Calculated properties

[r²SCAN] iron(III) selenide (Fe2Se3) (Pmmn, no. 59), (001)-oriented surface: specific surface energy = 0.1 J/m²
[r²SCAN] (20-1)-oriented Zr4NiSi4 surface (C2/m, no. 12), no spin: specific surface energy = 2.0 J/m²
[r²SCAN] (120)-oriented AgNiO3 surface (Cmmm, no. 65) (remark: perhaps lowered by a distortion): specific surface energy = 1.2 J/m²
[r²SCAN] (12-32)-oriented Cs4CI3 surface (R-3m, no. 166): specific surface energy = 0.1 J/m²
[r²SCAN] (10-10)-oriented Co2AlGe surface (P-6m2, no. 187): specific surface energy = 1.3 J/m²
[r²SCAN] (11-20)-oriented MnIrGa surface (P63/mmc, no. 194): specific surface energy = 1.7 J/m²
[r²SCAN] Gd3InO6 (R-3), (21-31) surface: specific surface energy = 1.2 J/m²
[r2SCAN+U] (001)-oriented Rh2O3(II)-type ferric oxide surface: specific surface energy = 1.5 J/m² [expt.: Fe2O3 (R-3c): mean surface energy 1.35 J/m² (300 K)]
[r2SCAN+rVV10] (312)-oriented LiMo4Co5Ge5 surface (I-4, no. 82), no spin (remark: may be polar): specific surface energy = 2.7 J/m²
[r2SCAN+rVV10] phosphonium bromide (PH4Br) (P4/nmm, no. 129), (110)-oriented surface: specific surface energy = 0.4 J/m²
[r²SCAN] (100)-oriented Na4Li7Cu3SnTe9 surface (C2221, no. 20) (remark: may be polar): specific surface energy = 0.4 J/m²
[r²SCAN] Mo4CP2 (Pbam), (120) surface: specific surface energy = 2.0 J/m²
[r²SCAN] (001)-oriented ErCrCoSi2 surface (P4/mmm, no. 123): specific surface energy = 1.8 J/m²
[r²SCAN] (102)-oriented BaCdSbCl surface (P4/nmm, no. 129): specific surface energy = 0.3 J/m²
[r²SCAN] (331)-oriented LiMn2In surface (F-43m, no. 216): specific surface energy = 1.2 J/m²
[r2SCAN+rVV10] BO (Pnnm), (100) surface: specific surface energy = 0.3 J/m²
[r2SCAN+rVV10] La2Th3 (R-3m), (0001) surface: specific surface energy = 0.8 J/m²
[r2SCAN+rVV10] (401)-oriented BiPa2S6 surface (C2/m, no. 12): specific surface energy = 0.3 J/m²
[r²SCAN] TlNi2Te2 (I4/mmm), (102) surface: specific surface energy = 0.2 J/m²
[r²SCAN] (301)-oriented Mn4Rh3Pt surface (P4/mmm, no. 123): specific surface energy = 2.1 J/m²
[r²SCAN] (001)-oriented TiCrIr2 surface (I4/mmm, no. 139): specific surface energy = 2.7 J/m²
[r²SCAN] (112)-oriented TaVPt6 surface (P4/mmm, no. 123): specific surface energy = 2.0 J/m²
[r²SCAN] diiron arsenide (Fe2As) (Amm2, no. 38), (120)-oriented surface: specific surface energy = 0.6 J/m²
[r²SCAN] (110)-oriented Sr3VO6 surface (Cmc21, no. 36): specific surface energy = 0.6 J/m²